Simulation summary

Au2BPd6 (No. 164) by r2SCAN -> net spin moment 0.00 μ_B/atom
CsTaBr6 (C2/c) by HSEsol -> net spin moment 0.00 μ_B/atom
O3-NaS2V by r2SCAN -> net spin moment 0.00 μ_B/atom
Eu2F5Rb (No. 140) by PBE -> net spin moment 1.75 μ_B/atom